First-principles data

Formula & Space group & Theory & Largest principal value of the lattice thermal conductivity tensor at 300 K (HSE06) [W m-1 K-1] \\
\hline
ZnSc2O4 & Fd-3m & HSE06 & 15.17 \\
Sc2MgTe4 & No. 227 & HSE06 & 4.07 \\